{"compound": "amorphous In-Ga-Zn oxide (In:Ga:Zn = 10:1:1)", "system": "O atom (bonded to 3 In and 1 Zn; 2.74 Å from the defect) at an O vacancy holding two H (charge 0; as two H on metals; the missing O was bonded to 3 In and 1 Ga; nearest metals Ga at 1.8 Å, In at 2.3 Å, In at 2.4 Å, In at 2.5 Å and In at 3.6 Å)", "method": "DFT-r2SCAN", "remark": "not checked against measurements; a learned potential made the glass; includes a lasting rearrangement of the glass; with the core hole its sign may differ", "initial-state O 1s core-level binding energy shift relative to the O average in the defect-free film [eV]": 0.47, "O 1s binding energy shift in the initial-state approximation, relative to the same atom without the defect [eV]": 0.00}
{"compound": "amorphous Ga-Zn mixed oxide with a molar Ga-to-Zn ratio of 2:1", "system": "O atom (bonded to 1 Ga and 2 Zn; 2.77 Å from the defect) at an O vacancy (charge +2; the missing O was bonded to 3 Ga; nearest metals Ga at 2.3 Å, Ga at 2.4 Å, Ga at 2.7 Å, Zn at 2.9 Å and Ga at 3.1 Å)", "method": "DFT-r2SCAN", "remark": "not checked against measurements; a learned potential made the glass; includes a lasting rearrangement of the glass; without the cell's charged background, about 0.2 eV higher per unit of positive charge; with the core hole its sign may differ", "initial-state O 1s core-level binding energy shift relative to the O average in the defect-free film [eV]": -0.74, "O 1s binding energy shift in the initial-state approximation, relative to the same atom without the defect [eV]": -0.15}
{"compound": "amorphous In-Zn mixed oxide with a molar In-to-Zn ratio of 1:3", "system": "O atom (bonded to 2 In and 2 Zn; 2.92 Å from the defect) at an O vacancy holding one H (charge +1; as H on metal; the missing O was bonded to 4 Zn; nearest metals Zn at 1.9 Å, Zn at 2.0 Å, Zn at 2.0 Å, Zn at 3.0 Å and Zn at 3.5 Å)", "method": "DFT-r2SCAN", "remark": "not checked against measurements; a learned potential made the glass; without the cell's charged background, about 0.2 eV higher per unit of positive charge; with the core hole its sign may differ", "initial-state O 1s core-level binding energy shift relative to the O average in the defect-free film [eV]": -0.18, "O 1s binding energy shift in the initial-state approximation, relative to the same atom without the defect [eV]": 0.04}
{"compound": "non-crystalline In–Ga–Zn oxide with [In]:[Ga]:[Zn] = 1:4:1", "system": "O atom (bonded to 3 Ga; 2.23 Å from the defect) at interstitial H (charge +1; as a hydroxyl; nearest metals Ga at 2.4 Å, Ga at 2.4 Å, Zn at 2.4 Å, Ga at 2.8 Å and Zn at 3.1 Å)", "method": "DFT-r2SCAN", "remark": "not checked against measurements; a learned potential made the glass; without the cell's charged background, about 0.2 eV higher per unit of positive charge; with the core hole its sign may differ", "initial-state O 1s core-level binding energy shift relative to the O average in the defect-free film [eV]": 0.07, "O 1s binding energy shift in the initial-state approximation, relative to the same atom without the defect [eV]": 0.20}
{"compound": "amorphous In-Zn oxide (In:Zn = 1:2)", "system": "O atom (bonded to 1 In and 3 Zn; 3.10 Å from the defect) at an O vacancy holding one H (charge -1; as H on metal; the missing O was bonded to 2 In and 2 Zn; nearest metals Zn at 1.9 Å, In at 2.1 Å, Zn at 2.4 Å, In at 2.5 Å and Zn at 2.9 Å)", "method": "DFT-r2SCAN", "remark": "not checked against measurements; a learned potential made the glass; it may ionize in a larger cell; metals trap two of the electrons, and in HSE06 such forms are almost never as stable as charge +1; includes a lasting rearrangement of the glass; without the cell's charged background, about 0.2 eV higher per unit of positive charge; with the core hole its sign may differ", "initial-state O 1s core-level binding energy shift relative to the O average in the defect-free film [eV]": 0.23, "O 1s binding energy shift in the initial-state approximation, relative to the same atom without the defect [eV]": -0.04}
{"compound": "non-crystalline In–Ga–Zn oxide with [In]:[Ga]:[Zn] = 1:1:4", "system": "O atom (bonded to 1 Ga and 3 Zn; 2.47 Å from the defect) at an O vacancy holding two H (charge +2; as one H on metal and a hydroxyl; the missing O was bonded to 2 In and 2 Zn; nearest metals In at 1.9 Å, Zn at 2.1 Å, Zn at 2.2 Å, Ga at 3.1 Å and In at 3.2 Å)", "method": "DFT-r2SCAN", "remark": "not checked against measurements; a learned potential made the glass; without the cell's charged background, about 0.2 eV higher per unit of positive charge; with the core hole its sign may differ", "initial-state O 1s core-level binding energy shift relative to the O average in the defect-free film [eV]": 0.58, "O 1s binding energy shift in the initial-state approximation, relative to the same atom without the defect [eV]": 0.65}
{"compound": "amorphous In-Zn mixed oxide with a molar In-to-Zn ratio of 1:1", "system": "O atom (bonded to 1 In and 3 Zn; 3.32 Å from the defect) at an O vacancy holding one H (charge +1; as H on metal; the missing O was bonded to 1 In and 2 Zn; nearest metals Zn at 1.7 Å, Zn at 1.9 Å, In at 2.2 Å, Zn at 3.3 Å and Zn at 3.5 Å)", "method": "DFT-r2SCAN", "remark": "not checked against measurements; a learned potential made the glass; without the cell's charged background, about 0.2 eV higher per unit of positive charge; with the core hole its sign may differ", "initial-state O 1s core-level binding energy shift relative to the O average in the defect-free film [eV]": 0.25, "O 1s binding energy shift in the initial-state approximation, relative to the same atom without the defect [eV]": 0.18}
{"compound": "amorphous In-Zn oxide (In:Zn = 5:1)", "system": "O atom (bonded to 2 In and 2 Zn; 2.80 Å from the defect) at interstitial H (charge -1; as H on metal; nearest metals In at 1.9 Å, In at 1.9 Å, In at 3.2 Å, In at 3.2 Å and In at 3.5 Å)", "method": "DFT-r2SCAN", "remark": "not checked against measurements; a learned potential made the glass; usually not the lowest form at this charge; includes a lasting rearrangement of the glass; without the cell's charged background, about 0.2 eV higher per unit of positive charge; with the core hole its sign may differ", "initial-state O 1s core-level binding energy shift relative to the O average in the defect-free film [eV]": -0.09, "O 1s binding energy shift in the initial-state approximation, relative to the same atom without the defect [eV]": 0.03}
{"compound": "amorphous Ga-Zn oxide (Ga:Zn = 1:2)", "system": "O atom (bonded to 4 Zn; 3.86 Å from the defect) at interstitial H (charge -1; as a hydroxyl; nearest metals Ga at 2.4 Å, Ga at 2.6 Å, Zn at 2.6 Å, Zn at 2.8 Å and Zn at 3.0 Å)", "method": "DFT-r2SCAN", "remark": "not checked against measurements; a learned potential made the glass; metals trap two of the electrons, and in HSE06 such forms are almost never as stable as charge +1; without the cell's charged background, about 0.2 eV higher per unit of positive charge; with the core hole its sign may differ", "initial-state O 1s core-level binding energy shift relative to the O average in the defect-free film [eV]": 0.14, "O 1s binding energy shift in the initial-state approximation, relative to the same atom without the defect [eV]": 0.07}
{"compound": "amorphous InGaZnO4", "system": "O atom (bonded to 1 In and 2 Ga; 2.58 Å from the defect) at interstitial H (charge +1; as a hydroxyl; nearest metals Zn at 2.6 Å, In at 2.6 Å, Ga at 2.6 Å, In at 2.7 Å and Zn at 2.8 Å)", "method": "DFT-r2SCAN", "remark": "not checked against measurements; a learned potential made the glass; includes a lasting rearrangement of the glass; without the cell's charged background, about 0.2 eV higher per unit of positive charge; with the core hole its sign may differ", "initial-state O 1s core-level binding energy shift relative to the O average in the defect-free film [eV]": -0.33, "O 1s binding energy shift in the initial-state approximation, relative to the same atom without the defect [eV]": -0.09}
{"compound": "non-crystalline In–Ga–Zn oxide with [In]:[Ga]:[Zn] = 2:1:3", "system": "O atom (bonded to 2 In and 2 Zn; 3.10 Å from the defect) at an O vacancy holding one H (charge +1; as H on metal; the missing O was bonded to 1 Ga and 3 Zn; nearest metals Zn at 1.8 Å, Zn at 2.0 Å, Zn at 2.3 Å, Ga at 2.9 Å and Zn at 3.4 Å)", "method": "DFT-r2SCAN", "remark": "not checked against measurements; a learned potential made the glass; without the cell's charged background, about 0.2 eV higher per unit of positive charge; with the core hole its sign may differ", "initial-state O 1s core-level binding energy shift relative to the O average in the defect-free film [eV]": -0.31, "O 1s binding energy shift in the initial-state approximation, relative to the same atom without the defect [eV]": -0.07}
{"compound": "non-crystalline In–Ga–Zn oxide with [In]:[Ga]:[Zn] = 3:2:1", "system": "O atom (bonded to 2 In and 2 Zn; to 3 In and 2 Zn without the defect; 2.28 Å from the defect) at an O vacancy (charge +2; the missing O was bonded to 1 In, 1 Ga and 1 Zn; nearest metals Ga at 2.1 Å, Zn at 2.1 Å, In at 2.2 Å, Ga at 3.1 Å and Ga at 3.3 Å)", "method": "DFT-r2SCAN", "remark": "not checked against measurements; a learned potential made the glass; without the cell's charged background, about 0.2 eV higher per unit of positive charge; with the core hole its sign may differ", "initial-state O 1s core-level binding energy shift relative to the O average in the defect-free film [eV]": 0.39, "O 1s binding energy shift in the initial-state approximation, relative to the same atom without the defect [eV]": 0.49}
{"compound": "amorphous Ga-Zn mixed oxide with a molar Ga-to-Zn ratio of 5:1", "system": "O atom (bonded to 2 Ga and 1 Zn; 3.57 Å from the defect) at an O vacancy (charge +2; the missing O was bonded to 3 Ga; nearest metals Ga at 2.2 Å, Ga at 2.5 Å, Ga at 2.6 Å, Ga at 3.1 Å and Zn at 3.1 Å)", "method": "DFT-r2SCAN", "remark": "not checked against measurements; a learned potential made the glass; without the cell's charged background, about 0.2 eV higher per unit of positive charge; with the core hole its sign may differ", "initial-state O 1s core-level binding energy shift relative to the O average in the defect-free film [eV]": -0.26, "O 1s binding energy shift in the initial-state approximation, relative to the same atom without the defect [eV]": 0.01}
{"compound": "amorphous In-Ga mixed oxide with a molar In-to-Ga ratio of 1:1", "system": "O atom (bonded to 3 In and 1 Ga; 3.75 Å from the defect) at an O vacancy with one H 3.4 Å away (charge -1; as H on metal; the missing O was bonded to 3 In and 1 Ga; the metals nearest to the vacant site are In at 1.5 Å, In at 2.0 Å, Ga at 2.2 Å, In at 3.3 Å and Ga at 3.6 Å)", "method": "DFT-r2SCAN", "remark": "not checked against measurements; a learned potential made the glass; metals trap two of the electrons, and in HSE06 such forms are almost never as stable as charge +1; without the cell's charged background, about 0.2 eV higher per unit of positive charge; with the core hole its sign may differ", "initial-state O 1s core-level binding energy shift relative to the O average in the defect-free film [eV]": 0.20, "O 1s binding energy shift in the initial-state approximation, relative to the same atom without the defect [eV]": -0.15}
{"compound": "non-crystalline In–Ga–Zn oxide with [In]:[Ga]:[Zn] = 2:3:1", "system": "O atom (bonded to 2 In, 1 Ga and 1 Zn; 2.83 Å from the defect) at interstitial H (charge -1; as H on metal; nearest metals Ga at 1.5 Å, Ga at 2.5 Å, Ga at 2.7 Å, In at 2.9 Å and In at 3.2 Å)", "method": "DFT-r2SCAN", "remark": "not checked against measurements; a learned potential made the glass; usually not the lowest form at this charge; without the cell's charged background, about 0.2 eV higher per unit of positive charge; with the core hole its sign may differ", "initial-state O 1s core-level binding energy shift relative to the O average in the defect-free film [eV]": -0.65, "O 1s binding energy shift in the initial-state approximation, relative to the same atom without the defect [eV]": -0.09}
{"compound": "amorphous Ga-Zn oxide (Ga:Zn = 1:5)", "system": "O atom (bonded to 1 Ga and 3 Zn; 2.89 Å from the defect) at interstitial H (charge +1; as a hydroxyl; nearest metals Ga at 2.4 Å, Zn at 2.4 Å, Zn at 2.5 Å, Ga at 2.6 Å and Zn at 2.7 Å)", "method": "DFT-r2SCAN", "remark": "not checked against measurements; a learned potential made the glass; without the cell's charged background, about 0.2 eV higher per unit of positive charge; with the core hole its sign may differ", "initial-state O 1s core-level binding energy shift relative to the O average in the defect-free film [eV]": 0.20, "O 1s binding energy shift in the initial-state approximation, relative to the same atom without the defect [eV]": 0.04}